First-principles data

With PET-OMAD-S (machine-learned potential), we obtain for Ti<sub>3</sub>MoN<sub>2</sub> (space group Imm2, orthorhombic) (-1% (001) biaxial strain) a volume of 12 Å³ per atom.

Calculations on Ga6AlAs6Sb (space group Cm) (-0.8% biaxial strain in the (001) plane) with PET-OMat-S (machine-learned potential) yield an energy relative to the unstrained cell of 1.056 meV/atom and a mean in-plane stress, positive in tension of -0.885 GPa.

Calculations on GaAl<sub>2</sub>P<sub>3</sub> (space group Cm, monoclinic) (+3% [001] uniaxial strain) with CHGNet 0.3.0 (machine-learned potential) yield an energy relative to the unstrained cell of 2.790 meV/atom and a uniaxial stress, positive in tension of 1.472 GPa.

Calculations on YSc<sub>2</sub>N<sub>3</sub> (space group P2<sub>1</sub>/m, monoclinic) with r2SCAN yield a formation energy of -2.1 eV per atom.

Calculations on ReSTe (space group R3m) with rVV10 (remark: without LO-TO splitting) yield a highest zone-center phonon of 353 cm⁻¹.

With PBEsol, we obtain for Pb2HfRuO6 (space group I4/m, no. 87) a density of states within about 0.2 eV of the Fermi level of 0.301 states/eV per atom, a spin polarisation near the Fermi level of -84.85 % and a largest spin moment on one atom of 1.350 μB.

Calculations on ordered Si<sub>1.5</sub>Ge<sub>0.5</sub>C (space group Imm2, orthorhombic) with PBEsol yield a volume of 13 Å³ per atom.

Calculations on Li2AlGa2As (space group P3m1) (+3% biaxial strain in the (10-10) plane, other dimensions held) with PET-OMat-S (machine-learned potential) yield an energy relative to the unstrained cell of 10.32 meV/atom and a mean in-plane stress, positive in tension of 2.851 GPa.